formula; symmetry; system; functional; result
Gd3Ir(001); Pnma, orthorhombic; terminated by 2 Gd, with Gd beneath; r2SCAN meta-GGA; local magnetic moment of the topmost Gd atoms 7.22 Bohr magnetons
GaVO2(01-12); R-3m, rhombohedral; O-terminated, with GaV beneath; r2SCAN meta-GGA; local magnetic moment of the topmost V atoms 1.34 Bohr magnetons
NiMnP2O7(20-1); C2, monoclinic; O-terminated, with O, a half layer of NiMnP2O2 and O beneath; r²SCAN+U; "local magnetic moment of the topmost Ni atoms 1.63 Bohr magnetons; local magnetic moment of the topmost Mn atoms 3.99 Bohr magnetons"
CaV2O4(130); C2221, orthorhombic; CaO-terminated, with 2 O beneath; r²SCAN+U; local magnetic moment of the topmost V atoms 1.46 Bohr magnetons
Gd3Zn11(011); Immm, orthorhombic; terminated by a half layer of Zn, with Zn and Zn beneath; r2SCAN meta-GGA; local magnetic moment of the topmost Gd atoms 7.23 Bohr magnetons
CuWO4; P-1; (100) surface, ending in O over O, CuW, O, O and O; r2SCAN meta-GGA; local magnetic moment of the topmost Cu atoms 0.68 Bohr magnetons
NiPt5(100); P4/mmm, tetragonal; terminated by a half layer of NiPt2, with 3 Pt beneath; r2SCAN meta-GGA; "local magnetic moment of the topmost Pt atoms 0.09 Bohr magnetons; local magnetic moment of the topmost Ni atoms 1.15 Bohr magnetons"
alpha-Gd2NCl3(110); -; terminated by a half layer of Cl, with Cl, pattern: 1 of 2 that end so beneath; r2SCAN meta-GGA; local magnetic moment of the topmost Gd atoms 6.82 Bohr magnetons
Li4Ce3Ge4(100); Immm, orthorhombic; Li4Ce3Ge4-terminated, with Li4Ce3Ge4 beneath; r2SCAN meta-GGA; local magnetic moment of the topmost Ce atoms 1.01 Bohr magnetons
MnP-type FeAs(100); Pnma, orthorhombic; terminated by a half layer of Fe, with As beneath; r2SCAN meta-GGA; local magnetic moment of the topmost Fe atoms 2.88 Bohr magnetons
Fe(SO4)F; C2/c; (10-1) surface, ending in O over FeSO2F; r²SCAN+U; local magnetic moment of the topmost Fe atoms 3.94 Bohr magnetons
CuSnF6(032); P-1, triclinic; terminated by 3 F, with CuSn beneath; r2SCAN meta-GGA; local magnetic moment of the topmost Cu atoms 0.69 Bohr magnetons